Simulation summary

At the DFT (r2SCAN) level, Cd2MnSeTe2 [Imm2] (-1% biaxial strain in the (001) plane) shows a calculated energy band gap of 0.84 eV.

At the DFT (LDA) level, FePt2Pd [P4/mmm] (remark: not the ground state) shows a calculated energy band gap of 0.00 eV.

According to hybrid DFT (HSE06), MgCoGeO4 [Imma] ((010)-plane biaxial strain: +1%) has a calculated energy band gap of 3.26 eV.

According to GW (G0W0 from PBE), La2ScAlO6 [P4/mmm] has a calculated energy band gap of 4.00 eV.

At the HSE06@PBE level, BN [F-43m] (+2% biaxial strain in the (001) plane, other dimensions held) shows a calculated energy band gap of 5.46 eV. In experiments on unstrained BN (zincblende, F-43m), the band gap is 6.4 eV (300 K, indirect).

According to AM05+U, Li2MnV3O8 [R-3m] (at a pressure of 2 GPa) has a calculated energy band gap of 0.00 eV.

At the SCAN level, Eu2InAl3 [R-3m] shows a calculated energy band gap of 0.00 eV.

According to DFT (r2SCAN), CuSbTeSe [R3m] has a calculated energy band gap of 0.23 eV.

According to optB88-vdW, matlockite-type BaFI has a calculated energy band gap of 4.25 eV.

At the HSE06@PBE level, WMoTe4 [P-6m2] (at a pressure of 1 GPa) shows a calculated energy band gap of 1.02 eV.

According to GW (G0W0 from PBE), Hf2TiS3Se3 [P3m1] ((0001)-plane biaxial strain: +2.4%) has a calculated energy band gap of 0.93 eV.

According to DFT (LDA), Cs2In2Br3F3 [R3m] ((0001)-plane biaxial strain: +2.4%) has a calculated energy band gap of 2.41 eV.